zinc gallium tin nitride (ZnGa$_{2}$SnN$_{4}$) (Pmm2), point defect Pb$_\text{Sn}$, 1/4 substitution; MACE-MPA-0 (machine-learned potential); energy of substitution: 2.10 eV
ZrNi8Zn3 (P3m1), Al substituting for Zn (next to 12 Ni, 1 Zn and 3 Zr), 1 in 9; r2SCAN+SOC (remark: doubtful: it includes the strain energy of another functional's geometry); energy of substitution: -0.76 eV
LaCu$_{2}$BiO$_{2}$Te$_{2}$ (P4mm), point defect Mg$_\text{Bi}$, 1/4 substitution; PBEsol; energy of substitution: -2.29 eV
Ti$_{2}$Ru$_{3}$Ir$_{3}$Al$_{4}$ intermetallic (Imm2), point defect Rh$_\text{Ir}$ (next to 6 Al, 4 Ir, 2 Ru and 2 Ti), 1/6 substitution; LDA (remark: doubtful: it includes the strain energy of another functional's geometry); energy of substitution: -0.11 eV
yttrium scandium indium nitride (YSc$_{5}$InN$_{7}$) (R3m), point defect Pb$_\text{Sc}$ (site 2 of 5), 1/15 substitution; r2SCAN; energy of substitution: 7.40 eV
Pt$_{2}$Se$_{3}$Te (P2/m), point defect As$_\text{Te}$, 1/4 substitution; r2SCAN+rVV10; energy of substitution: 0.13 eV
Rh$_{2}$Ni$_{2}$AsP (P4mm), point defect Cu$_\text{Rh}$ (next to 1 P), 1/8 substitution; TM (remark: doubtful: the cell isn't fully relaxed); energy of substitution: 1.80 eV
tin silicide (SnSi$_{4}$) (C2/c), point defect Bi$_\text{Si}$ (site 2 of 4), 1/24 substitution; LDA (remark: doubtful: it includes the strain energy of another functional's geometry); energy of substitution: 1.01 eV
Ti2WAgAl8 (P4mm), substitutional Cd on the Al site (Cd_Al) (next to 8 Al and 4 W), 1/16 substitution; PBEsol; energy of substitution: 0.71 eV
Cd2HgSe2Te (Imm2), As substituting for Te, 1 in 5; rev-vdW-DF2 (remark: doubtful: it includes the strain energy of another functional's geometry); energy of substitution: 1.18 eV
Heusler TiCo$_{2}$Al, point defect Pt$_\text{Ti}$, 1/8 substitution; r2SCAN; energy of substitution: 1.39 eV
AuPSe$_{4}$ (P$\bar{1}$), point defect Bi$_\text{Se}$ (site 3 of 4), 1/24 substitution; HSE06+D3(BJ); energy of substitution: 0.93 eV
Ti$_{8}$CN$_{4}$ (P$\bar{4}$m2), point defect Sn$_\text{Ti}$ (site 1 of 4), 1/16 substitution; MACE-MPA-0 (machine-learned potential); energy of substitution: 4.34 eV
calcium hafnium sulfide (CaHf$_{4}$S$_{8}$) (R$\bar{3}$m), point defect Zr$_\text{Hf}$ (site 1 of 2), 1/8 substitution; OFR2 (remark: doubtful: it includes the strain energy of another functional's geometry); energy of substitution: -0.13 eV
behoite (BeH$_{2}$O$_{2}$), point defect Se$_\text{O}$ (site 2 of 2), 1/16 substitution; MS-B86bl (remark: doubtful: it includes the strain energy of another functional's geometry); energy of substitution: 4.20 eV
strontium zinc oxide (Sr$_{2}$ZnO$_{3}$) (Immm), point defect P$_\text{O}$ (next to 1 Zn), 1/15 substitution; PBEsol; energy of substitution: 5.36 eV
Ba$_{2}$Ag$_{2}$SeTeF$_{2}$ (P4mm), point defect Br$_\text{Se}$, 1/4 substitution; r2SCAN; energy of substitution: 0.65 eV
CuAu-ordered CuInS$_{2}$, point defect P$_\text{S}$, 1/16 substitution; LDA (remark: doubtful: it includes the strain energy of another functional's geometry); energy of substitution: 1.37 eV
potassium lanthanum iron oxide (KLaFe$_{2}$O$_{6}$) (P4/mmm), point defect Zn$_\text{Fe}$, 1/8 substitution; MS0 (remark: doubtful: it includes the strain energy of another functional's geometry); energy of substitution: 1.00 eV
NbOBr$_{2}$, point defect Sb$_\text{Nb}$ in a sheet, 1/8 substitution; r2SCAN; energy of substitution: 4.46 eV
BaSr2S3 (Immm), O substituting for S (site 1 of 2), 1 in 15; PBEsol; energy of substitution: -0.33 eV
Hf$_{3}$ZrSe$_{3}$Te$_{5}$ (P3m1), point defect Cl$_\text{Te}$ (site 1 of 5), 1/20 substitution; optB88-vdW (remark: doubtful: it includes the strain energy of another functional's geometry); energy of substitution: -1.32 eV
B$_{5}$N$_{4}$P (Imm2), point defect O$_\text{N}$ (site 2 of 2), 1/20 substitution; HSE06 (remark: doubtful: it includes the strain energy of another functional's geometry); energy of substitution: 1.65 eV
RuRh$_{2}$NiAl$_{4}$ intermetallic (Amm2), point defect Li$_\text{Ni}$, 1/4 substitution; SOGGA (remark: doubtful: it includes the strain energy of another functional's geometry); energy of substitution: 1.02 eV
Ga$_{3}$P$_{2}$As (P3m1), point defect Si$_\text{Ga}$ (site 4 of 6), 1/18 substitution; PBEsol; energy of substitution: 1.30 eV
silver aluminum sulfide (AgAlS$_{2}$) (P3m1), point defect Sn$_\text{S}$ (4-fold site), 1/18 substitution; r2SCAN+D3(BJ)-ATM; energy of substitution: 4.48 eV
Cd$_{2}$Hg$_{2}$Se$_{3}$Te (P3m1), point defect Sb$_\text{Se}$ (next to 1 Cd and 3 Hg), 1/12 substitution; vdW-DF2 (remark: doubtful: it includes the strain energy of another functional's geometry); energy of substitution: 1.49 eV
BaScCuSe3 (Cmcm), Cl substituting for Se (4-fold site), 1 in 18; PBEsol; energy of substitution: 0.19 eV
TiTa2Sb (P42/mmc), Hf substituting for Ti, 1 in 8; LAK (remark: doubtful: it includes the strain energy of another functional's geometry); energy of substitution: 0.22 eV
Sb$_{4}$SeTe$_{5}$ (R3m), point defect As$_\text{Se}$, 1/4 substitution; SevenNet-0+D3(BJ) (machine-learned potential); energy of substitution: 0.66 eV
In4GaP3Sb2 (F222), Bi substituting for Sb, 1 in 6; PET-OMat-S (machine-learned potential); energy of substitution: 0.41 eV
Sr$_{3}$Pt$_{4}$Ga$_{7}$ intermetallic (P$\bar{1}$), point defect Zn$_\text{Pt}$ (5-fold site), 1/8 substitution; PBEsol; energy of substitution: 1.53 eV